- TaC (space group Fm-3m), unsupported Ø 0.79 nm nanowire with [110] axial orientation, made, modeled as a periodic Ta<sub>7</sub>C<sub>7</sub> cell of 14 atoms: r²SCAN (remark: magnetic here, unlike the bulk, perhaps spuriously; functionals differ widely on its moments; another spin state competes) largest local magnetic moment on any atom 0.38 Bohr magnetons, minimum local magnetic moment (negative if antiparallel to the largest) -0.02 Bohr magnetons, sum of local magnetic moments per 14-atom cell 0.79 Bohr magnetons
- TiAl<sub>3</sub> (space group I4/mmm), free-standing (112) slab, 2.97 nm thick,, Al3Ti-type (D0₂₂), slab of 13 atomic layers: RPBE on rescaled r2SCAN geometries (remark: functionals differ widely on its moments) largest local magnetic moment on any atom 0.00 Bohr magnetons
- Rh (space group Fm-3m), free-standing (111) slab, 3.08 nm thick,, slab of 14 atomic layers, ordered H adlayer (8 atoms/nm²) on the top surface: RPBE on rescaled r2SCAN geometries (remark: functionals differ widely on its moments) largest local magnetic moment on any atom 0.00 Bohr magnetons
- AlTi<sub>2</sub>C (space group P6<sub>3</sub>/mmc), cleavage fracture on (0001) planes, hexagonal MAX phase, split between the Ti and Al planes, 2.28 Å apart: r²SCAN (remark: r2SCAN probably overstates the clean faces' magnetism) maximum atomic moment m<sub>max</sub> at a rigid cleavage opening of 1.4 Å 0.42 Bohr magnetons, maximum atomic moment m<sub>max</sub> at a rigid cleavage opening of 1.9 Å 0.50 Bohr magnetons, maximum atomic moment m<sub>max</sub> at a rigid cleavage opening of 2.6 Å 0.53 Bohr magnetons, maximum atomic moment m<sub>max</sub> at a rigid cleavage opening of 3.6 Å 0.53 Bohr magnetons, largest magnetic moment on any atom after complete rigid separation 0.52 Bohr magnetons
- AlCo (space group Pm-3m), unsupported Ø 1.74 nm nanowire with [110] axial orientation, made, modeled as a periodic Al<sub>42</sub>Co<sub>42</sub> cell of 84 atoms: PBEsol largest local magnetic moment on any atom 1.31 Bohr magnetons, minimum local magnetic moment (negative if antiparallel to the largest) -1.12 Bohr magnetons, sum of local magnetic moments per 84-atom cell 6.13 Bohr magnetons
- OsSi (space group Pm-3m), free-standing 0.81 nm diameter [100] nanowire, 12 atoms per repeat, as Os6Si6: RPBE on rescaled r2SCAN geometries (remark: functionals differ widely on its moments; its moments gain little, and may vanish with more k-points) largest local magnetic moment on any atom 0.00 Bohr magnetons